Computed values

Crystal; Symmetry; System; Theory; Remark; Result
β-Si3N4(0001) with 6.0 NH2 and 6.0 NH per nm²; -; "band of the symmetric N-C stretch of CH3 bonded to N (mixed with the rock of CH3 bonded to N; 2 modes per cell) at the reacting site after the step N-H* + HfCp(NMe2)3 → N-Hf(C5H5)(NMe2)2* + HNMe2, 1.5 nm² cell"; PBEsol; "such values missed their lab check in r2SCAN+rVV10; the product may have lower forms"; harmonic vibrational frequency (intensity-weighted average) 964 cm-1
H-terminated Si(110) (apart from the reaction site); -; loss peak (mostly the Si-H stretch of SiH bonded to three Si) in the infrared difference spectrum (after less before, reacting groups only, field normal to the surface, 20 cm-1 line width) of the step SiH2Cl2(g) → SiH2Cl* + Cl* (at two bonded surface atoms (bare Si and bare Si)), A_cell = 1.3 nm²; r2SCAN+rVV10; the product may have lower forms; harmonic vibrational wavenumber ν̃ 2150 cm-1
Ga1 N1; -; H-Mn pair (H_{i}–Mn_{Ga}), charge 0, C3v symmetry, local vibrational mode: the 2nd highest of 3, a bend or wag of H across its bond to N, 2-fold degenerate; r2SCAN; may lie within the host's longitudinal optical band; ω_harm 760 cm-1
W(110), with half a layer of O in threefold hollows (2×1); -; "band of the antisymmetric W-O stretch of O bonded to three W (the higher in wavenumber of 2 such; 8 modes per cell), A_cell = 1.1 nm²"; rev-vdW-DF2; such values missed their lab check in r2SCAN+rVV10; harmonic vibrational frequency (intensity-weighted average) 429 cm-1
gaseous VOBr2⁺; -; singlet, cation of: dibromooxovanadium; ωB97X-D3(BJ); -; "harmonic vibrational wavenumber (mode 1 of 6, in increasing order) 92 cm-1; harmonic vibrational wavenumber (mode 2 of 6, in increasing order) 197 cm-1; harmonic vibrational wavenumber (mode 3 of 6, in increasing order) 246 cm-1; harmonic vibrational wavenumber (mode 4 of 6, in increasing order) 380 cm-1; harmonic vibrational wavenumber (mode 5 of 6, in increasing order) 484 cm-1; harmonic vibrational wavenumber (mode 6 of 6, in increasing order) 1220 cm-1"
hafnon (HfSiO4); -; H-Ti pair (H_{i}–Ti_{Hf}), charge +1, C1 symmetry, local vibrational mode: the 3rd highest of 4, a bend or wag of H across its bond to O, in a phonon gap; r2SCAN; its lab check passed, but had no case like this; "ω_harm 774 cm-1; harmonic vibrational frequency with ¹⁸O substituted for ¹⁶O at an O site 0.99 Å from the defect H atom 763 cm-1"
4H-SiC; P63mc, no. 186; C-Al pair (C_{i}–Al_{Si}), 4H polytype, charge -1, Cs symmetry, local vibrational mode: the highest of 2, mainly a stretch of C-C; HSE06 at r2SCAN's lattice; -; ω_harm 1606 cm-1
α-cristobalite SiO2(101) with 4.9 single silanols per nm²; -; band of the scissor of CH2 bonded to two C (one mode per cell) at the reacting site after the step O-H* + Ru(EtCp)(dmpd) → O-Ru(EtCp)* + Hdmpd (dmpd = 2,4-dimethylpentadienyl), 1.6 nm² cell; PBEsol; "such values missed their lab check in r2SCAN+rVV10; the product may have lower forms"; harmonic vibrational wavenumber ν̃ 1394 cm-1
gaseous ReO2F; -; name: fluorodioxorhenium; ωB97X-D3(BJ); -; "harmonic vibrational wavenumber (mode 1 of 6, in increasing order) 136 cm-1; harmonic vibrational wavenumber (mode 2 of 6, in increasing order) 209 cm-1; harmonic vibrational wavenumber (mode 3 of 6, in increasing order) 344 cm-1; harmonic vibrational wavenumber (mode 4 of 6, in increasing order) 723 cm-1; harmonic vibrational wavenumber (mode 5 of 6, in increasing order) 1058 cm-1; harmonic vibrational wavenumber (mode 6 of 6, in increasing order) 1125 cm-1"
H-terminated Si0.5Ge0.5(100)-(2×1) (one H per dimer atom); -; band of the Ge-H stretch of GeH bonded to Ge and two Si (one mode per cell) at the reacting site after the step Si-H* + HfCl4 → Si-HfCl3* + HCl, A_cell = 1.2 nm²; r2SCAN+rVV10; "one random arrangement of the alloy; the product may have lower forms"; "harmonic vibrational wavenumber ν̃ 2086 cm-1; anharmonic wavenumber ν̃_anh (Morse approximation) 2007 cm-1; harmonic wavenumber with deuterium substituted for hydrogen 1485 cm-1"
Ge(100)-(2×1):H,SH (one of each per dimer, SH at the same end of every dimer in a row); -; band of the S-H stretch of SH bonded to Ge (4 modes per cell), A_cell = 1.3 nm²; rev-vdW-DF2; -; harmonic vibrational frequency (intensity-weighted average) 2480 cm-1
Ga1 In1 O4 Zn1; P2/m, no. 10; O-Si pair (O_{i}–Si_{Ga}), Ga and Zn ordered in rows, charge +1, C1 but nearly Cs symmetry, local vibrational mode: the 2nd highest of 4, mainly a stretch of O-Si; r2SCAN; its lab check passed, but had no case like this; "ω_harm 799 cm-1; ω_harm (defect ²⁸Si → ³⁰Si) 788 cm-1; harmonic vibrational frequency with ¹⁸O substituted for ¹⁶O at an O site 1.69 Å from the defect Si atom 786 cm-1"
bixbyite In2O3; -; P substitutional on In (P_{In}), charge +2, C2 symmetry, local vibrational mode: the highest of 4; r2SCAN; its lab check passed, but had no case like this; ω_harm 962 cm-1
OH-covered monoclinic HfO2(-111) (2.3 terminal OH nm⁻², 2.3 bridging OH nm⁻²); -; "band of the Hf-O stretch of OH bonded to Hf (mixed with the motion of the slab's own bonds; one mode per cell) at the reacting site before the step O-H* + ZnEt2 → O-ZnEt* + C2H6, A_cell = 1.3 nm²"; r2SCAN+rVV10; "such values missed their lab check in r2SCAN+rVV10; less sure, as it couples to atoms that were held"; harmonic vibrational wavenumber ν̃ 538 cm-1
gaseous AlH2I⁺; -; doublet, cation of: dihydridoiodoaluminium; ωB97X-D3(BJ); -; "harmonic vibrational wavenumber (mode 1 of 6, in increasing order) 250 cm-1; harmonic vibrational wavenumber (mode 2 of 6, in increasing order) 285 cm-1; harmonic vibrational wavenumber (mode 3 of 6, in increasing order) 549 cm-1; harmonic vibrational wavenumber (mode 4 of 6, in increasing order) 658 cm-1; harmonic vibrational wavenumber (mode 5 of 6, in increasing order) 2040 cm-1; harmonic vibrational wavenumber (mode 6 of 6, in increasing order) 2095 cm-1"
In1 P1; -; B substitutional on In (B_{In}), charge 0, Td symmetry, local vibrational mode: the highest of 2, 3-fold degenerate; PBEsol at r2SCAN's lattice; -; ω_harm (64-site cell, 1 k-point) 496 cm-1